GeSSe in Pmm2, orthorhombic, 2D form, 3L by HSE06+D3 → average nearest-neighbor distance ⟨d_NN⟩ 2.281 Å, vertical distance between the top and bottom atoms 14.95 Å, mean interlayer distance 6.023 Å